Mg-Pt-Ga compound Mg6Pt5Ga (#71) by r²SCAN -> Mg–Pt nearest-neighbor distance 2.67 Å, Pt–Ga nearest-neighbor distance 2.71 Å
Ba2CuGa5 (Cmcm) by r²SCAN -> bare conduction-electron plasma energy E_p 2.65 eV, minimum Drude plasma frequency over polarization directions 1.90 eV, ħω of the lowest plasmon 11.13 eV, solar absorptivity of the opaque material 47 %, VLT (10 nm film) 23 %, width of the hyperbolic frequency range 0.00 eV